TiMo5Pt2 (P-4m2) by DFT-PBEsol → elastic stiffness constant C33 455.6 GPa, elastic stiffness constant C44 70.71 GPa, ν_VRH 0.338, longitudinal sound speed in the polycrystalline material 5.634 km/s, speed of sound (shear waves, polycrystal) 2.787 km/s, Debye temperature from elastic constants 375.6 K
La3Au3SbP2H3 (No. 146) by HSEsol → average volume per atom 18.2 Å^3/atom